Compound  Space group  Functional  net magnetic moment μ [Bohr magnetons per atom]
Tl$_{2}$Ge$_{2}$O$_{7}$  C2/m  r2SCAN  0.00
AlSrGeN$_{3}$  P2$_{1}$  r2SCAN  0.00
Ga$_{3}$CuY  I4mm  r2SCAN  0.00
Be$_{3}$Rh$_{2}$Co$_{2}$Si  P$\bar{4}$m2  r2SCAN  0.00